crystal  space group  case  method  remark  result
Ni3Sn2  R-3m  (10-11) surface, 13.2 Å film  DFT-PBEsol  -  theoretical band gap 0.00 eV
BiMnSe3  P21/m  -  hybrid DFT (HSE06)  -  density of states within about 0.2 eV of the Fermi level 0.264 states/eV per atom; spin polarisation near the Fermi level 53.76 %; largest spin moment on one atom 3.913 μB
AlGeTe₃  -  neutral missing Te atom in a sheet, 40 atoms per supercell  hybrid DFT (HSE06)  -  electron affinity 3.94 eV
ScTi2Co3  P4/mmm  -  SevenNet-0 (machine-learned potential)  -  bulk modulus 142 GPa
Ni₅Ba₆O₁₅  R32, #155  Mg dopant on a Ni site (site 3 of 3), 1 out of 5  DFT-PBEsol  -  net spin moment of the cell 0.000 μB; largest spin moment on one atom 0.000 μB
InCu₂Ni  P4/mmm, #123  neutral Ni antisite on the Cu site, relative to the pure elements, supercell of 32 atoms  DFT-PBEsol  -  formation energy -0.17 eV
Ti₂CO  I4₁/amd, #141  N dopant on a C site, 1 out of 8  DFT (r2SCAN)  -  density of states within about 0.4 eV of the Fermi level 0.378 states/eV per atom
MoV  Fd-3m, #227  -  PET-OMAD-S (machine-learned potential)  -  bulk modulus 215 GPa
WSi₃O₈  C222, #21  -  DFT-PBEsol  -  volume 9.6 Å³ per atom
SrH₂O₂  Pnma, #62  K dopant on a Sr site, 1 out of 8  DFT-PBEsol  -  net spin moment of the cell 0.986 μB; largest spin moment on one atom 0.086 μB
LiSr2RuO6  I4/m  -  DFT (LDA)  -  density of states within about 0.2 eV of the Fermi level 0.549 states/eV per atom; largest spin moment on one atom 0.001 μB
Ga₅PAs₃Sb  R3m, #160  -  DFT (r2SCAN)  doubtful: the gap is so narrow that the bands may be crossed or inverted  theoretical smallest direct gap 0.073 eV
CuRu₂Ti₃  P4/mmm, #123  -  DFT-PBEsol  without LO-TO splitting  highest zone-center phonon frequency 316 cm⁻¹
Zr₂Si  I4/mcm, #140  W dopant on a Zr site, 1 out of 16  DFT (LDA)  -  density of states within about 0.4 eV of the Fermi level 0.554 states/eV per atom
PdLaSi₂  Cmcm, #63  -  DFT-PBEsol  -  volume 19.1 Å³ per atom
PdK₂F₆  P-3m1, #164  neutral missing F atom, 27 atoms per supercell  HISS  -  theoretical widest gap near the Fermi level 4.353 eV; theoretical gap between filled and empty levels 4.353 eV; net spin moment of the cell 1 μB; largest spin moment on one atom 0.620 μB
Al₃Au₂AgSc₃  P31c, #159  -  r2SCAN+D3(BJ)-ATM  -  density of states within about 0.4 eV of the Fermi level 0.353 states/eV per atom
Tl2TeCl2Br4  C2/m  -  PET-MAD-S 1.6 (machine-learned potential)  -  formation energy -0.89 eV per atom
Pb3SnSe4  P4/mmm  (110) surface, 9.1 Å film  hybrid DFT (HSE06)  -  ionization potential 4.43 eV
chalcopyrite InCuTe₂  -  Se dopant on a Cu site, 1 out of 8  DFT (r2SCAN)  -  lattice constant a 6.212 Å; lattice constant c 12.88 Å; mean distance from the doped site to its 4 nearest neighbours 3.018 Å; change in volume per atom 2.405 %
Hg₅O₄Br₂  Ibam, #72  Zn dopant on a Hg site (site 1 of 3), 1 out of 20  DFT (LDA)  doubtful: it includes the strain energy of another functional's geometry  substitution energy -1.66 eV
Sn₂VSe₆  C2/m, #12  2D form, 2-layer slab  r2SCAN+D3(BJ)  -  cleavage energy 0.33 J/m²
BaO₆Br₂  C2/c, #15  -  hybrid DFT (HSE06)  -  theoretical band gap 6.17 eV
Nb₃TaP₄  P1, #1  -  hybrid DFT (HSE06)  -  theoretical gap between filled and empty levels 0.000 eV
Ga₂MnTa  P4/mmm, #123  neutral Mn antisite on the Ga site, relative to the pure elements, supercell of 32 atoms  PET-OMat-S (machine-learned potential)  -  formation energy 0.07 eV
Sn₂Si₅C  Pm, #6  B dopant on a C site, 1 out of 4  DFT-PBEsol  -  density of states within about 0.4 eV of the Fermi level 0.244 states/eV per atom
Sb₂ScBiSe₃Te₃  Pm, #6  -  rev-vdW-DF2  -  theoretical band gap 0.56 eV
Fe4Pt2Pd2Ni  C2/m  (100) surface, 10.7 Å film  DFT-PBEsol  -  density of states within about 0.2 eV of the Fermi level 0.842 states/eV per atom; spin polarisation near the Fermi level -59.42 %; largest spin moment on one atom 3.044 μB
Ti₄CN₃(010) surface  P2/c, #13  12.0 Å thick film  HSEsol  -  work function 2.93 eV
Rh₂RuZr₃  P-3m1, #164  Hf dopant on a Zr site (next to 5 Rh and 3 Ru), 1 out of 18  DFT-PBEsol  -  density of states within about 0.4 eV of the Fermi level 0.856 states/eV per atom
Sn₄ZrS₁₀  C2/m, #12  2D form, 1-layer  HISS  -  ionization potential 7.74 eV
2H-NbSe₂  P6₃/mmc, #194  -  HSE12s  -  density of states within about 0.4 eV of the Fermi level 0.633 states/eV per atom